Within DFT (PBEsol), monoclinic SnAg₂BaS₂Se₂(100) (C2, monoclinic) (4.1 Å thick film) is found to have a surface energy of 0.3 J/m². hexagonal Ga₃Co₂RhZr₃(101̄0) (P6̄2m, hexagonal) (12.0 Å thick film) was studied in HSE06 hybrid DFT, where its work function equals 4.0 eV. Be at the Mg position (next to 4 Se) in orthorhombic Zn₃Mg₂SSe₄ (Imm2, orthorhombic) (1 of 10 replaced) was studied in HSE06 hybrid DFT, where its substitution energy equals 1.1 eV. A neutral vacancy on the N sublattice (next to 4 Al and 2 Sc) in monoclinic Al₂InSc₃N₆ (P2/m, monoclinic) (supercell of 24 atoms) was studied in HSE06 hybrid DFT, where its calculated widest gap near the Fermi level equals 0.666 eV and its calculated gap between filled and empty levels equals 0.000 eV. Within SG4, a neutral vacancy on the Se sublattice in tetragonal Ga₂AuSe₄ (P4̄2m, tetragonal) (28-atom host supercell, chemical potentials taken from the elemental phases) (remark: doubtful: it includes the strain energy of another functional's geometry) is found to have a defect formation energy of 1.0 eV. monoclinic In₂Co₃O₈(110) (C2/m, monoclinic) (14.8 Å thick film) was studied in DFT (PBEsol), where its net moment equals 0.2 μB per atom. Ga2GeS (I-42d) was studied in HSEsol, where its calculated band gap equals 1.5 eV. Within HSEsol, tetragonal Ni₅Fe(101) (P4/mmm, tetragonal) (11.9 Å thick film) is found to have a work function of 4.2 eV. orthorhombic Mo₆Nb₅Ta (Immm, orthorhombic) was studied in r2SCAN meta-GGA, where its volume equals 17 Å³ per atom. Within r2SCAN meta-GGA, monoclinic Sc₆P₂As₃Sb (C2/m, monoclinic) is found to have an elastic Debye temperature of 426.9 K. Measurements on ZnSe (cubic, F-43m) find an electron affinity of 4.09 eV. The (11-20) surface of ZnSe (R3m) (4.0 Å film) was studied in DFT (PBEsol), where its electron affinity equals 3.3 eV. Within DFT (PBEsol), monoclinic MnTiO₄ (P2/c, monoclinic) (remark: not the ground state) is found to have a net moment of 0.5 μB per atom.